With DFT (r2SCAN), we obtain for a P–Nb defect pair (P(Se)–Nb(W)) in 2H-tungsten diselenide (polytype 2H, measured unit-cell dimensions, charge q = 0) (remark: such values missed their lab check, which had only other elements) a mean initial-state W 4f binding energy shift of 2 atoms at 2.6 Å from the defect centre, relative to the pristine crystal of -0.32 eV, an initial-state Se 3d core-level shift ΔEB with respect to the perfect crystal for the atom at 2.6 Å from the defect centre of -0.42 eV, a mean initial-state Se 3d binding energy shift of 2 atoms at 2.7 Å from the defect centre, relative to the pristine crystal of -0.30 eV, an initial-state ΔEB(Se 3d) w.r.t. perfect crystal (avg. of 2 atoms at r = 3.5 Å from defect center, lower-valued of 2 site types at this r) of -0.36 eV, an average initial-state Se 3d core-level shift (CLS, binding-energy scale) from pristine bulk for 2 atoms in the shell 3.5 Å from the defect center, higher in value of the shell's 2 environments of -0.11 eV and an initial-state W 4f core-level shift ΔEB with respect to the perfect crystal for the atom at 3.5 Å from the defect centre of -0.13 eV. With hybrid DFT (HSE06), we obtain for Ca on Ga's site next to N on O's site in β-Ga2O3 [C2/m] (charge +3, spin 1/2, on the O site with 3 Ga at a mean 1.91 Å and the Ga site with 6 O at a mean 2.00 Å, about C1 symmetry, nucleus: O with 1 N at 1.33 Å and 1 Ga at 2.02 Å, 1.33 Å from the atom with the most spin) an integrated p spin density inside the atomic PAW sphere of 0.120 electrons. With rev-vdW-DF2//r2SCAN+rVV10, we obtain for the ligand transfer F* + AlCl2(CH3) → Cl* + AlFCl(CH3), which hands Cl to a top In atom (originally bonded to 6 F) on InF3(01-12) (1.17 nm² cell) (remark: r2SCAN+rVV10 missed its lab check on barriers; no saddle was found; the barrier from the intact adsorbed state is unknown; the path is probably at a poor site) an overall barrier including desorption (largest rise from any state to a later one) of 1.19 eV. Calculations on Ca substituting for Ga (Ca(Ga)) in wurtzite gallium nitride [P63mc] (charge +1, spin 1, about Cs symmetry, nucleus: Ga with 4 N at 1.92 to 1.96 Å, 1.96 Å from the atom with the most spin, mean of 4 alike) with hybrid DFT (HSE06) (remark: the isotropic part lacks core polarization) yield a Fermi contact term for ⁶⁹Ga of -50.7 MHz and a ⁶⁹Ga anisotropic hyperfine parameter b (A∥ = a + 2b) of 0.97 MHz. Calculations on one Ar atom in a-MgAl2O4 (lowest-energy solute site in one amorphous cell, centred 2.42 Å from the nearest atom of the solute-free host, minimum solute–host separation r(Ar–O) = 2.67 Å) with PBE0-D3(BJ) on r2SCAN+rVV10 geometries (remark: not checked against measurements; a learned potential made the glass; bonds of the glass change) yield a ΔE_sol (free gas → dissolved state, negative if exothermic) of 1.39 eV. Calculations on the gas-phase abstraction pathway from W(CH3)6 + H to W(CH2)(CH3)5 + H2 with ωB97X-D3(BJ) yield a C–H bond distance (reacting bond, first reactant) of 1.10 Å, a Mayer bond order (MBO) of the reactive C–H bond in the first reactant of 0.94, a q(W) (Hirshfeld, reactant 1) of 0.64 e and a Hirshfeld (stockholder) charge on the carbon atom at the site of reaction in the first reactant of -0.24 e. Calculations on a shorted capacitor of wurtzite AlN (0001) between Al(111) electrodes (8 cation planes thick, fcc Al strained to fit the film, abrupt single-domain model, polarized from bottom to top, with one N vacancy in the outermost layer at the top interface, one per 58 Å², neutral cell, planes counted from the interface that the polarization points away from) with r2SCAN+rVV10 (remark: not checked against measurements; an electrode reconstructed) yield a layer-resolved out-of-plane cation–anion polar shift (cation layer 7) of 0.59 Å and a layer-resolved out-of-plane cation–anion polar shift (cation layer 8) of 0.66 Å. Calculations on acetylacetone (enol) adsorbed on hydroxylated tetragonal SrTiO3(001), SrO-ended, with 3.3 OH that bridge two Sr and 3.3 lattice OH per nm² (coverage 0.83 per nm², reacted: split into C5H7O2 (on Sr) and H (on O), 1 O-H bond opened) with r2SCAN+rVV10 (remark: not checked against measurements; the real surface's reconstruction is left out; the surface is metastable, as it has a lower form; other products may be lower) yield an adsorption energy of the reacted state relative to the gas-phase molecule (negative if exothermic) of -1.99 eV.